Simulation summary

Compound; Space group; Functional; Result
Sc3Cu2In3; P-62m; r²SCAN; "nearest neighbours (Sc–Cu) 2.79 Å; nearest neighbours (Cu–In) 2.80 Å"
ScZrNi₂Sb₂; #122; r²SCAN; "nearest neighbours (Zr–Ni) 2.62 Å; nearest neighbours (Ni–Sb) 2.64 Å; nearest neighbours (Sc–Ni) 2.66 Å"
Mg₄NiGa; #140; r²SCAN; "nearest neighbours (Mg–Ni) 2.68 Å; nearest neighbours (Ni–Ga) 2.70 Å"
BaPd; Pnma; r²SCAN; "nearest neighbours (Pd–Pd) 2.86 Å; nearest neighbours (Ba–Pd) 3.31 Å"
Zr₂AlSi₃; #38; r²SCAN; "nearest neighbours (Si–Si) 2.46 Å; nearest neighbours (Al–Si) 2.65 Å; nearest neighbours (Zr–Si) 2.72 Å"
YIr₂Ga₂; #139; r²SCAN; "nearest neighbours (Ir–Ga) 2.53 Å; nearest neighbours (Y–Ir) 3.12 Å"
K₂CoSi₄O₁₀; #2; r2SCAN+U; "nearest neighbours (Si–O) 1.57 Å; nearest neighbours (Co–O) 1.97 Å; nearest neighbours (K–O) 2.60 Å"
Eu₂MgNpO₆; #12; r2SCAN+U; "nearest neighbours (Mg–O) 2.05 Å; nearest neighbours (Np–O) 2.08 Å; nearest neighbours (Eu–O) 2.42 Å"